Relaxed structures from a DFT study of the gas-phase ligand exchange Pt(acac)2 + SiCl4 → Pt(acac)Cl + SiCl3OC(CH3)(CHC(CH3)(O)); acac: acetylacetonate

They can include metastable forms and fragments. Learned potentials proposed many of the starting structures.

The products' complex (10 C, 4 Cl, 14 H, 4 O, 1 Pt and 1 Si atoms, singlet), relaxed in ωB97X-D3(BJ):
34
pbc="F F F"
Pt 0.687 -1.121 0.584
C -2.244 1.209 -1.945
H -1.248 0.783 -2.151
H -2.372 2.142 -2.508
H -2.99 0.466 -2.262
C -2.352 1.418 -0.468
O -2.326 0.341 0.225
C -2.466 2.689 0.102
H -2.491 3.568 -0.539
C -2.591 2.833 1.482
C -2.792 4.165 2.132
H -3.709 4.13 2.738
H -1.952 4.351 2.82
H -2.858 4.978 1.397
O -2.546 1.841 2.301
C 4.462 -0.174 -1.142
H 4.955 0.188 -0.227
H 4.136 0.71 -1.711
H 5.178 -0.752 -1.739
C 3.252 -0.986 -0.756
O 2.382 -0.329 -0.093
C 3.169 -2.336 -1.129
H 4.004 -2.744 -1.697
C 2.111 -3.21 -0.833
C 2.167 -4.643 -1.298
H 1.277 -4.859 -1.908
H 2.131 -5.305 -0.419
H 3.073 -4.857 -1.88
O 1.053 -2.921 -0.182
Cl -4.13 -0.585 2.147
Si -2.173 0.143 1.997
Cl 0.117 0.883 1.541
Cl -1.306 -1.889 1.424
Cl -1.605 -0.128 3.995

An intermediate (10 C, 4 Cl, 14 H, 4 O, 1 Pt and 1 Si atoms, singlet), relaxed in ωB97X-D3(BJ):
34
pbc="F F F"
Pt 0.686 1.065 -0.025
C -1.597 -0.876 -1.502
H -0.647 -1.424 -1.554
H -1.458 0.073 -2.044
H -2.399 -1.461 -1.97
C -1.925 -0.563 -0.081
O -1.136 0.263 0.552
C -3.021 -1.131 0.548
H -3.618 -1.85 -0.01
C -3.391 -0.84 1.873
C -4.506 -1.578 2.546
H -4.866 -2.425 1.949
H -5.331 -0.868 2.718
H -4.163 -1.924 3.532
O -2.841 0.062 2.584
C 4.512 2.541 -1.096
H 4.823 2.854 -0.087
H 4.164 3.441 -1.626
H 5.369 2.108 -1.626
C 3.369 1.569 -0.972
O 2.343 2.057 -0.392
C 3.497 0.263 -1.472
H 4.446 0 -1.937
C 2.51 -0.729 -1.421
C 2.784 -2.096 -1.994
H 3.793 -2.175 -2.418
H 2.661 -2.848 -1.2
H 2.042 -2.316 -2.777
O 1.34 -0.6 -0.921
Cl -0.174 2.819 1.168
Si -1.726 1.367 2.104
Cl -0.137 0.388 3.14
Cl -3.189 2.174 0.745
Cl -2.215 2.662 3.665
